reduced-density amorphous InGaZnO4 (ρ = 5.24 g cm⁻³), O atom (bonded to 2 In and 2 Zn; 3.64 Å from the defect) at interstitial H (charge -1; as a hydroxyl; nearest metals Ga at 2.6 Å, In at 2.7 Å, In at 2.7 Å, In at 2.9 Å and Zn at 3.0 Å); HSE06 on r2SCAN geometries (remark: such values missed their lab check; a learned potential made the glass; metals trap two of the electrons, and in HSE06 such forms are almost never as stable as charge +1; includes a lasting rearrangement of the glass); oxygen-17 quadrupolar coupling C_Q 6.58 MHz
amorphous multicomponent oxide with In, Ga and Zn cations in a mole ratio of 5:1:3, O atom (bonded to 2 In and 1 Ga at 1.84 to 2.14 Å), defect-free, quenched sample 2; LAK on r2SCAN geometries (remark: such values missed their lab check; a learned potential made the glass); oxygen-17 quadrupolar coupling C_Q 4.93 MHz
amorphous In-Ga-Zn oxide (In:Ga:Zn = 4:1:1), O atom (bonded to 3 In; 3.13 Å from the defect) at an O vacancy holding two H (charge 0; as two H on metals; the missing O was bonded to 3 In and 1 Ga; nearest metals In at 2.2 Å, In at 2.2 Å, In at 2.2 Å, Ga at 2.3 Å and In at 3.1 Å); r2SCAN meta-GGA (remark: such values missed their lab check; a learned potential made the glass); oxygen-17 quadrupolar coupling C_Q 5.56 MHz; EFG asymmetry parameter η 0.54
amorphous multicomponent oxide with In, Ga and Zn cations in a mole ratio of 1:1:2, O atom (bonded to 4 Zn at 1.89 to 2.40 Å), defect-free, quenched sample 2; r2SCAN meta-GGA (remark: such values missed their lab check; a learned potential made the glass); oxygen-17 quadrupolar coupling C_Q 1.06 MHz; EFG asymmetry parameter η 0.74
amorphous In-Ga-O with In:Ga = 1:1, O atom (bonded to 1 In and 2 Ga at 1.80 to 2.06 Å), defect-free, quenched sample 4; r2SCAN meta-GGA (remark: such values missed their lab check; a learned potential made the glass); oxygen-17 quadrupolar coupling C_Q 5.12 MHz; EFG asymmetry parameter η 0.29
amorphous multicomponent oxide with In, Ga and Zn cations in a mole ratio of 5:1:6, O atom (bonded to 3 In and 1 Ga; 3.44 Å from the defect) at an O vacancy (charge 0; the missing O was bonded to 1 In, 1 Ga and 2 Zn; nearest metals Ga at 1.7 Å, In at 1.8 Å, Zn at 1.9 Å, Zn at 2.8 Å and Zn at 2.9 Å); r2SCAN meta-GGA (remark: such values missed their lab check; a learned potential made the glass; the sign means little, as η is near 1); oxygen-17 quadrupolar coupling C_Q -1.48 MHz; EFG asymmetry parameter η 0.92
amorphous In-Ga-Zn oxide (In:Ga:Zn = 3:1:2), O atom (bonded to 2 In and 1 Zn; to 3 In and 1 Zn without the defect; 3.16 Å from the defect) at interstitial H (charge -1; as a hydroxyl; nearest metals Zn at 2.5 Å, Ga at 2.6 Å, Zn at 2.6 Å, Zn at 2.6 Å and In at 2.7 Å); LAK on r2SCAN geometries (remark: such values missed their lab check; a learned potential made the glass; it may ionize in a larger cell; metals trap two of the electrons, and in HSE06 such forms are almost never as stable as charge +1; includes a lasting rearrangement of the glass); oxygen-17 quadrupolar coupling C_Q 5.28 MHz
amorphous multicomponent oxide with In, Ga and Zn cations in a mole ratio of 3:1:1, O atom (bonded to 2 In, 1 Ga and 1 Zn; 3.90 Å from the defect) at interstitial H (charge -1; as a hydroxyl; nearest metals Zn at 2.5 Å, Ga at 2.5 Å, Zn at 2.5 Å, In at 2.6 Å and In at 2.8 Å); r2SCAN meta-GGA (remark: such values missed their lab check; a learned potential made the glass; it may ionize in a larger cell; metals trap two of the electrons, and in HSE06 such forms are almost never as stable as charge +1; includes a lasting rearrangement of the glass); oxygen-17 quadrupolar coupling C_Q -2.03 MHz; EFG asymmetry parameter η 0.27
amorphous In-Ga-Zn oxide (In:Ga:Zn = 1:3:2), O atom (bonded to 1 In and 2 Ga; 2.89 Å from the defect) at an O vacancy holding one H (charge -1; as H on metal; the missing O was bonded to 3 Ga; nearest metals Ga at 1.4 Å, In at 2.1 Å, Zn at 2.4 Å, Ga at 3.3 Å and Ga at 3.4 Å); HSE06 on r2SCAN geometries (remark: such values missed their lab check; a learned potential made the glass; metals trap two of the electrons, and in HSE06 such forms are almost never as stable as charge +1); oxygen-17 quadrupolar coupling C_Q -5.70 MHz
amorphous Ga-Zn-O with Ga:Zn = 1:2, O atom (bonded to 1 Ga and 2 Zn; 3.47 Å from the defect) at interstitial H (charge -1; as a hydroxyl; nearest metals Zn at 2.5 Å, Zn at 2.7 Å, Zn at 2.8 Å, Ga at 2.9 Å and Ga at 3.0 Å); r2SCAN meta-GGA (remark: such values missed their lab check; a learned potential made the glass; it may ionize in a larger cell; metals trap two of the electrons, and in HSE06 such forms are almost never as stable as charge +1); oxygen-17 quadrupolar coupling C_Q 4.54 MHz; EFG asymmetry parameter η 0.64
amorphous In-Zn-O with In:Zn = 5:1, O atom (neighbours In at 2.05 Å (which has 4 O), In at 2.07 Å (5 O), In at 2.11 Å (5 O); 2.75 Å from the defect) at an O vacancy (charge 0; the missing O was bonded to 3 In; nearest metals In at 1.9 Å, In at 2.5 Å, In at 2.5 Å, In at 3.1 Å and In at 3.3 Å); HSE06 on r2SCAN geometries (remark: such values missed their lab check; a learned potential made the glass; it may ionize in a larger cell); oxygen-17 quadrupolar coupling C_Q 5.16 MHz; EFG asymmetry parameter η 0.17
a-Ga2O3, O atom (bonded to 2 Ga; 3.01 Å from the defect) at an O vacancy holding one H (charge +1; as H on metal; the missing O was bonded to 4 Ga; nearest metals Ga at 1.8 Å, Ga at 2.1 Å, Ga at 2.2 Å, Ga at 2.3 Å and Ga at 3.4 Å); LAK on r2SCAN geometries (remark: such values missed their lab check; a learned potential made the glass); oxygen-17 quadrupolar coupling C_Q -5.24 MHz